Nb<sub>2</sub>Ni<sub>2</sub>GeSi(010) surface [Pmc2<sub>1</sub>], 7.1 Å film by DFT (r2SCAN) → work function 4.2 eV
BaNiSn<sub>2</sub>(11-20) surface [R-3m], 8.7 Å film by r²SCAN+rVV10 → work function 3.4 eV